DFT results

At the PET-OMat-S (machine-learned potential) level, SrCu2O2 in I4_1/amd (+2% biaxial strain in the (110) plane, other dimensions held) shows a strain-induced change in total energy of 7.360 meV atom⁻¹ and a mean in-plane stress (negative in compression) of 3.652 GPa.
At the DFT (PBEsol) level, a 2D form of NbCoTe2 (-2% biaxial strain in its plane) shows an average nearest-neighbor distance ⟨d_NN⟩ of 2.496 Å, a thickness between the outermost atoms of 4.739 Å, a minimum first-shell distance around Co of 2.439 Å and a largest Co–ligand distance in the first coordination shell of 2.794 Å.
According to GFN1-xTB (tight binding), Si7C in Amm2 (-2.4% biaxial strain in the (001) plane) has a DOS within ~0.2 eV of E_F of 0.138 states/eV per atom, a strain-induced change in total energy of 10.09 meV atom⁻¹ and a mean in-plane stress (negative in compression) of -3.614 GPa.
At the HSE03 level, FeTe in Cmme shows a maximum atom-resolved spin moment of 3.052 Bohr magnetons. In the lab, FeTe (P4/nmm) shows an ordered moment of 2 μB (for Fe).